DFT results

Q: What does DFT-PBE give for trigonal Sn₂Si₄C₅Ge in No. 156?
A: The density of states N(E) averaged over approximately EF ± 0.4 eV is 0.151 states/eV per atom.